DFT results

At1 Bi1 O1 (No. 166)
functional: r²SCAN+rVV10
DOS effective mass of electrons mde: 1.02 m0
electron effective mass in the lightest direction: 0.32 m0
largest principal value of the conduction-band effective mass tensor: 0.32 m0
CB to CB+1 separation ΔE at the CBM k-point: 2.01 eV
density of states effective mass of holes mdh: 2.33 m0
smallest principal effective mass of holes: 0.64 m0

Ga1 Sb1 Se1 (No. 156)
functional: r²SCAN+rVV10
DOS effective mass of electrons mde: 0.10 m0
electron effective mass in the lightest direction: 0.12 m0
largest principal value of the conduction-band effective mass tensor: 0.12 m0
CB to CB+1 separation ΔE at the CBM k-point: 1.06 eV
density of states effective mass of holes mdh: 1.28 m0
smallest principal effective mass of holes: 0.23 m0

Ag1 Li1 Sb2 Sr2 (No. 187)
functional: r²SCAN+rVV10
DOS effective mass of electrons mde: 1.094 m0
electron effective mass in the lightest direction: 0.25 m0
largest principal value of the conduction-band effective mass tensor: 1.049 m0
CB to CB+1 separation ΔE at the CBM k-point: 0.69 eV
density of states effective mass of holes mdh: 0.386 m0
smallest principal effective mass of holes: 0.152 m0

O7 Rb4 V2 (No. 164)
functional: r2SCAN meta-GGA
DOS effective mass of electrons mde: 8.82 m0
electron effective mass in the lightest direction: 5.33 m0
largest principal value of the conduction-band effective mass tensor: 6.51 m0
CB to CB+1 separation ΔE at the CBM k-point: 0.24 eV
density of states effective mass of holes mdh: 5.46 m0
smallest principal effective mass of holes: 2.50 m0